Computed values

ωB97M-V//ωB97X-D3(BJ) predicts that the gas-phase dissociation InMeI⁻ → InMe + I⁻ (remark: not checked against measurements) has a dissociation energy at 0 K of 0.92 eV.
ωB97M-V//ωB97X-D3(BJ) gives the gas-phase dissociation NiCp(OH)⁻ → NiCp + OH⁻ (remark: not checked against measurements; the double hybrid and the other functionals disagree) a dissociation energy at 0 K of 3.30 eV.
ωB97M-V//ωB97X-D3(BJ) gives the gas-phase dissociation BMe2(PH3)⁻ → BMe2⁻ + PH3 (remark: not checked against measurements) a dissociation energy at 0 K of 1.23 eV.
ωB97M-V//ωB97X-D3(BJ) gives the gas-phase dissociation InMe(AsH3)⁺ → In(AsH3)⁺ + CH3 (remark: not checked against measurements) a dissociation energy at 0 K of 0.63 eV.
ωB97M-V//ωB97X-D3(BJ) gives gas-phase fragmentation of the CaCl2⁻ anion to CaCl⁻ and atomic chlorine (remark: not checked against measurements) a dissociation energy at 0 K of 4.72 eV.
ωB97M-V//ωB97X-D3(BJ) gives the reaction RhCl(NH2)⁺(g) → RhCl(g) + NH2⁺(g) (remark: not checked against measurements) a dissociation energy at 0 K of 4.68 eV.
ωB97M-V//ωB97X-D3(BJ) gives the gas-phase dissociation GaMe(OSiMe3)⁻ → Ga(OSiMe3) + CH3⁻ (remark: not checked against measurements) a dissociation energy at 0 K of 2.32 eV.
ωB97M-V//ωB97X-D3(BJ) predicts that the gas-phase dissociation OsS2⁻ → OsS + S⁻ (remark: not checked against measurements; unsure, as CCSD(T) disagrees) has a dissociation energy at 0 K of 5.53 eV.
ωB97M-V//ωB97X-D3(BJ) gives the gas-phase dissociation ZnCl(NEtMe)⁻ → Zn(NEtMe) + Cl⁻ (remark: not checked against measurements) a dissociation energy at 0 K of 1.57 eV.
ωB97M-V//ωB97X-D3(BJ) gives the gas-phase dissociation SnH2(iPr)⁺ → SnH2⁺ (as loosely held pieces) + iPr (remark: not checked against measurements) a dissociation energy at 0 K of 2.20 eV.
ωB97M-V//ωB97X-D3(BJ) gives the gas-phase dissociation B(iPr)Cl2⁺ → B(iPr)Cl⁺ + Cl (remark: not checked against measurements) a dissociation energy at 0 K of 1.76 eV.
ωB97M-V//ωB97X-D3(BJ) gives ZrCl2⁺ formation from gaseous ZrHCl2⁺ by neutral loss of H (remark: not checked against measurements) a dissociation energy at 0 K of 2.66 eV.
ωB97M-V//ωB97X-D3(BJ) predicts that the gas-phase dissociation GeCl3(StBu)⁻ → GeCl3⁻ + StBu (remark: not checked against measurements) has a dissociation energy at 0 K of 0.76 eV.
ωB97M-V//ωB97X-D3(BJ) predicts that the gas-phase dissociation SnH2(thf)⁻ (in loosely held pieces) → SnH(thf) + H⁻ (thf: tetrahydrofuran) (remark: not checked against measurements) has a dissociation energy at 0 K of 2.74 eV.
ωB97M-V//ωB97X-D3(BJ) gives the gas-phase dissociation nBuSH⁺ → nPr⁺ (rearranged) + CH2SH (parent molecule: 1-butanethiol) (remark: not checked against measurements) a dissociation energy at 0 K of 1.62 eV.
ωB97M-V//ωB97X-D3(BJ) predicts that anion dissociation (SiF2I2⁻ → SiFI2 + F⁻, gas phase) (remark: not checked against measurements) has a dissociation energy at 0 K of 4.49 eV.